First-principles data

When chalcopyrite MgSnSb₂ (temperature: 300) is calculated with Boltzmann equation in r2SCAN, the mean lattice thermal conductivity at 300 K by the Boltzmann equation in r2SCAN is 9.77 W/(m K), the lattice thermal conductivity in its worst direction at 300 K by the Boltzmann equation in r2SCAN is 9.66 W/(m K), the ratio of the best direction's lattice thermal conductivity to the worst's at 300 K by the Boltzmann equation in r2SCAN is 1.04, the mean width of the phonons, as a share of their frequency, at 300 K by the Boltzmann equation in r2SCAN is 0.89 % and the share of the lattice thermal conductivity that is tunnelling between modes at 300 K by the Boltzmann equation in r2SCAN is 0.80 %.
We ran HSE06 on Os₈Al₄Ge₃Si₆ in C2/c, #15 and found that its calculated least direct gap is 1.07 eV.
When barium aluminum tin telluride (Ba₂Al₆SnTe₁₂) in C2, #5 is calculated with at 0 K, r2SCAN, the largest clamped Pockels coefficient r is 24.47 pm/V, the clamped n³r in the best direction is 429.4 pm/V and the largest clamped n³r over the permittivity along the field is 18.65 pm/V.
We ran r2SCAN+rVV10 on ruarsite (RuAsS) in P21/c and found that its magnetic moment is 0.00 μB/atom.
When molybdenum arsenide (Mo₂As) in P4/nmm, #129 is calculated with r2SCAN, from the Fermi surface, the mean plasma frequency is 2.46 eV.
When Al₄SiS₈ in I-4m2, #119 is calculated with r²SCAN, the shear modulus is 25.4 GPa and the Young's modulus is 63.4 GPa.
When calcium gadolinium thorium arsenide (CaGd₂ThAs₄) in R-3m, #166 is calculated with r2SCAN+rVV10, the bulk modulus is 71 GPa.
We ran the Bethe-Salpeter equation (on r2SCAN's bands) on GeNbCl₅F₃ in P-1, #2 and found that its binding energy of the lowest singlet exciton by the Bethe-Salpeter equation is 2.613 eV, its separation of the lowest singlet from the first that isn't dark is 2171 meV and its height of the lowest singlet exciton above the lowest triplet is 518.7 meV.
We ran a model fitted to full electron-phonon transport (PBEsol, on bands fitted to HSE06's, with spin-orbit coupling) on B₂AsP in Pna2₁, #33 and found that its best power factor with electrons, as a mean over directions, by a model fitted to full matrix elements is 110 μW/(cm K²).
When tetraarsenic tetrasulfide (As₄S₄) in C2/c, #15 is calculated with r2SCAN+rVV10, the density is 3.54 g/cm³, the energy above competing phases is -8 meV/atom and the cohesive energy is 3.23 eV/atom. As measured, As4S4 (α, monoclinic, P21/c) has a density of 3.506 g/cm³.
When Sr4V3O10 in I4/mmm is calculated with r²SCAN, the calculated band gap is 0.00 eV.
We ran r²SCAN on lutetium gold antimonide (Lu₃Au₃Sb₄) in I-43d, #220 and found that its bulk modulus is 90 GPa.
When GaB₄N₅ in P3, #143 (temperature: 300, grain: 20) is calculated with Boltzmann equation in PET-MAD, on a structure that the potential relaxed and DFT didn't, the mean lattice thermal conductivity in grains of 20 nm at 300 K by the Boltzmann equation in a learned potential is 9.92 W/(m K).
We ran Boltzmann equation in PET-MAD, on a structure that the potential relaxed and DFT didn't on lutetium niobium oxide (Lu₃NbO₇) in P2₁/c, #14 (temperature: 300) and found that its mean lattice thermal conductivity at 300 K by the Boltzmann equation in a learned potential is 2.19 W/(m K), its lattice thermal conductivity in its best direction at 300 K by the Boltzmann equation in a learned potential is 2.88 W/(m K), its lattice thermal conductivity in its worst direction at 300 K by the Boltzmann equation in a learned potential is 1.53 W/(m K), its ratio of the best direction's lattice thermal conductivity to the worst's at 300 K by the Boltzmann equation in a learned potential is 1.88, its mean lattice thermal conductivity with one isotope of each element at 300 K by the Boltzmann equation in a learned potential is 2.20 W/(m K) and its mean width of the phonons, as a share of their frequency, at 300 K by the Boltzmann equation in a learned potential is 2.88 %.
We ran r²SCAN on AgMg2InS4 in Cm and found that its shear modulus is 17 GPa and its Young's modulus is 47 GPa.
We ran r2SCAN+U on potassium vanadium oxide (K₃VO₃) in C2/m, #12 and found that its formation energy is -1.88 eV/atom.